## zincblende ZnO with 33.3% Mg cation substitution, zero stress, one Zn₃₂Mg₁₆O₄₈ special quasirandom structure (SQS)
r²SCAN+rVV10 results
mean Bader charge of Zn: 1.27 e
mean Bader charge of Mg: 1.73 e
mean Bader charge of O: -1.42 e

## unsupported 8-cation-layer (110) slab cleaved from ferroelectric o-ZrO₂ (Pca21), polar axis along c, 1 O per surface replaced by 2 Cl each, per 37 Å² cell
r²SCAN+rVV10 results
remark: not checked against measurements
spacing between cation layers 1 and 2 (counted from the surface, mean of both faces): 1.535 Å
spacing between cation layers 2 and 3 (counted from the surface, mean of both faces): 2.080 Å
spacing between cation layers 3 and 4 (counted from the surface, mean of both faces): 1.603 Å
spacing between cation layers 4 and 5 (counted from the surface, mean of both faces): 2.052 Å

## gaseous PdOCl⁻, triplet, anion of: chlorooxopalladium
B2GP-PLYP-D3(BJ)//ωB97X-D3(BJ) results
remark: the singlet is spin-contaminated, so the true gap is probably about twice this
electronic energy of the singlet relative to the triplet: 0.88 eV

## a-InGaZnO (In:Ga:Zn = 1:3:2), Ga atom (neighbours O at 1.82, 1.85, 1.86 and 1.91 Å; nearest metal Zn at 3.13 Å; 4.74 Å from the defect) at an O vacancy holding one H (charge 0; as H on metal; the missing O was bonded to 2 In and 1 Ga; nearest metals In at 1.7 Å, In at 2.0 Å, Ga at 2.2 Å, Zn at 3.4 Å and Zn at 3.5 Å)
DFT (r2SCAN) results
remark: a learned potential made the glass; this form is never the stable one in HSE06
net s spin on the atom (in its PAW sphere): 0.003 electrons
net p spin on the atom (in its PAW sphere): 0.002 electrons
net d spin on the atom (in its PAW sphere): 0.001 electrons

## zincblende SiGe in F-43m, interstitial C (Cᵢ), an ordered alloy, charge +1, C2v symmetry
PBEsol at r²SCAN's lattice results
mean distance from C to 2 Si neighbours (for the defect's C, 64-site cell, one k-point): 1.827 Å

## O vacancy occupied by two H in amorphous In-Ga oxide with In:Ga = 1:2
DFT (r2SCAN) results
remark: a learned potential made the glass; not checked against measurements
standard deviation over sites of the lowest single-hop barrier (charge 0, H moves among the metals): 0.39 eV

## gas-phase dissociative ionization e⁻ + MoCl2(NCMe) → MoCl(NCMe) + Cl⁺ + 2 e⁻, NCMe: acetonitrile
CCSD(T)//ωB97X-D3(BJ) results
remark: not checked against measurements; a large triples correction; a ground state's spin is unsure
thermochemical threshold energy at 0 K: 17.12 eV

## gas-phase dissociative electron attachment e⁻ + WF5(NHtBu) → WF5 + NHtBu⁻
B2GP-PLYP-D3(BJ)//ωB97X-D3(BJ) results
remark: not checked against measurements
thermochemical threshold energy at 0 K: 2.75 eV

## dried amorphous SiO2, with strained, exposed Si and 1.4 free OH per nm², C atom (bonded to H, 2 C and N; one of 2 alike) of intact adsorbed SiH3(NiPr2), coverage 0.69 per nm²
r²SCAN+rVV10 results
remark: one small patch, and a learned potential made the glass; the surface is metastable, as it has a lower form; at best metastable, as a reacted form is lower
bond length C-H: 1.09 Å
bond length C-C: 1.52 Å
bond length C-N: 1.54 Å
height above the adsorbate-free surface's top heavy atom: 0.8 Å

## ring-opening step C6(ring, ad) → C6(chain, ad) at the Mo(110) surface, chain-C6: a chain of bare carbon atoms, ring-C6: a ring of bare carbon atoms
r²SCAN+rVV10//rev-vdW-DF2 results
remark: the same calculation in rev-vdW-DF2 missed its lab check; the saddle has no imaginary mode on a rigid slab; the barrier may be too low, as DFT didn't follow the whole path
activation barrier from the adsorbed reactant: 0.79 eV

## the gas-phase dissociative ionization e⁻ + InCl(NEt2) → In(NEt2)⁺ + Cl + 2 e⁻
PBE0-D3(BJ)//ωB97X-D3(BJ) results
remark: not checked against measurements
thermochemical threshold energy at 0 K: 9.15 eV

## gaseous HfI3⁻, singlet, anion of: hafnium triiodide
ωB97X-D3(BJ) results
remark: a ground state's spin is unsure
zero-point energy: 0.037 eV